Ce(TeO3)2 in P21/c was studied in r2SCAN, where its Ce 5d orbital occupancy per atom equals 1.3, its barycentre of the filled part of the Ce 5d band referenced to the valence band edge E_v equals -3.28 eV, its Ce 4f orbital occupancy per atom equals 0.8, its barycentre of the filled part of the Ce 4f band referenced to the valence band edge E_v equals -1.54 eV, its Te 5s orbital occupancy per atom equals 1.4 and its barycentre of the filled part of the Te 5s band referenced to the valence band edge E_v equals -7.83 eV.

MgY2N in P63/mmc was studied in r2SCAN, where its Y 4d orbital occupancy per atom equals 1.9, its band center ε_4d − E_F of occupied Y states equals -2.24 eV, its N 2p orbital occupancy per atom equals 4.1 and its band center ε_2p − E_F of occupied N states equals -3.94 eV.

IrPTe in P213 was studied in r2SCAN, where its Ir 5d orbital occupancy per atom equals 8.0, its barycentre of the filled part of the Ir 5d band referenced to the valence band edge E_v equals -2.86 eV, its P 3p orbital occupancy per atom equals 3.5, its barycentre of the filled part of the P 3p band referenced to the valence band edge E_v equals -3.75 eV, its Te 5s orbital occupancy per atom equals 1.8 and its barycentre of the filled part of the Te 5s band referenced to the valence band edge E_v equals -11.88 eV.

ZrNiZn in P-62m was studied in r2SCAN, where its Zr 4d orbital occupancy per atom equals 3.4, its band center ε_4d − E_F of occupied Zr states equals -2.22 eV, its Ni 3d orbital occupancy per atom equals 8.9, its band center ε_3d − E_F of occupied Ni states equals -2.20 eV, its Zn 3d orbital occupancy per atom equals 9.9 and its band center ε_3d − E_F of occupied Zn states equals -7.22 eV.